Calculated properties

Calculations on the (110) surface of MgGa2SiN4 (I-42m) with r2SCAN meta-GGA yield a surface energy γ of 2.1 J m-2. With r2SCAN meta-GGA, we obtain for the (100) face of Tl2HfS3 (P2_1/m, No. 11) a surface energy γ of 0.1 J m-2. Calculations on the (01-12) face of Li4Fe3GaO8 (R-3m, No. 166) with r2SCAN meta-GGA yield a surface energy γ of 0.8 J m-2. With r2SCAN meta-GGA, we obtain for the (101) face of BaLu2Te4 (Pnma, No. 62) a surface energy γ of 0.6 J m-2. With r2SCAN meta-GGA, we obtain for the (111) face of Mg3AlN (Pm-3m, No. 221) a surface energy γ of 0.9 J m-2. With r2SCAN meta-GGA, we obtain for the (110) face of CaAg2O4 (I4_1/a, No. 88) a surface energy γ of 1.4 J m-2. Calculations on the (331) surface of NaTl2InF6 (Fm-3m) with r2SCAN meta-GGA yield a surface energy γ of 0.4 J m-2. With r2SCAN meta-GGA, we obtain for the (103) face of Sr2RuNbO6 (I4/m, No. 87) a surface energy γ of 1.4 J m-2. With r2SCAN meta-GGA, we obtain for the (211) face of Co2TiGe (Fm-3m, No. 225) a surface energy γ of 2.5 J m-2. With r2SCAN meta-GGA, we obtain for the (101) face of L10 TiRh a surface energy γ of 1.8 J m-2. Calculations on the (11-20) face of Cs2LiScCl6 (R-3m, No. 166) with r2SCAN meta-GGA yield a surface energy γ of 0.2 J m-2. Calculations on the (001) face of BaPd2InSn (P4/nmm, No. 129) with r2SCAN meta-GGA yield a surface energy γ of 0.8 J m-2. Calculations on the (0001) surface of Sr3SbBO3 (P63/mmc) with r2SCAN meta-GGA (remark: may be polar) yield a surface energy γ of 0.9 J m-2. With r2SCAN meta-GGA, we obtain for the (201) face of Ho3AlC3 (Pmma, No. 51) a surface energy γ of 1.6 J m-2. With r2SCAN meta-GGA, we obtain for the (101) face of Ti3Ge (I-4, No. 82) a surface energy γ of 1.9 J m-2. Calculations on the (11-20) face of MgNi3H6 (R3, No. 146) (no spin) with r2SCAN meta-GGA yield a surface energy γ of 0.8 J m-2. With r2SCAN meta-GGA, we obtain for the (210) face of Fe9Co7 (Pm-3m, No. 221) a surface energy γ of 2.9 J m-2. Calculations on the (100) surface of Sc4IrGa12 (Im-3m) with r2SCAN meta-GGA yield a surface energy γ of 1.2 J m-2. With r2SCAN meta-GGA, we obtain for the (40-1) face of Sc2GeTe4 (C2/m, No. 12) a surface energy γ of 0.2 J m-2. Calculations on the (111) surface of Ba2NdRuO6 (C2/m) with r2SCAN meta-GGA yield a surface energy γ of 1.1 J m-2. With r2SCAN meta-GGA, we obtain for the (411) face of Ca2NiAlO5 (Ima2, No. 46) a surface energy γ of 1.4 J m-2. Calculations on the (130) face of Ba2CdAs2 (Cmc2_1, No. 36) with r2SCAN+rVV10 yield a surface energy γ of 0.7 J m-2. With r2SCAN meta-GGA, we obtain for the (100) face of Pt8In (I4/mmm, No. 139) a surface energy γ of 1.8 J m-2. Calculations on the (113) surface of Mo3CoB3 (Cmcm) (no spin) with r2SCAN meta-GGA yield a surface energy γ of 3.2 J m-2. Calculations on the (011) face of MgTa3Ru4 (Pmmm, No. 47) with r2SCAN meta-GGA yield a surface energy γ of 2.6 J m-2. With r2SCAN meta-GGA, we obtain for the (110) face of CsHg8 (I4/mmm, No. 139) a surface energy γ of 0.2 J m-2. Calculations on the (11-20) face of Chevrel phase CeMo6S8 with r2SCAN+rVV10 yield a surface energy γ of 0.8 J m-2. Calculations on the (041) face of Mn2FeSn3 (Cmmm, No. 65) with r2SCAN meta-GGA yield a surface energy γ of 1.1 J m-2. With r2SCAN meta-GGA, we obtain for the (100) face of BaSr2AlO4F (I4/mcm, No. 140) a surface energy γ of 1.1 J m-2. Calculations on the (-221) face of MnFe4Ga (P-1, No. 2) with r2SCAN meta-GGA yield a surface energy γ of 2.0 J m-2. With r2SCAN meta-GGA, we obtain for the (0001) face of NaFeAlH6 (P312, No. 149) (no spin) (remark: may be polar) a surface energy γ of 0.9 J m-2. With r2SCAN meta-GGA, we obtain for the (100) face of Co3Ga2Sn2 (Immm, No. 71) a surface energy γ of 1.0 J m-2.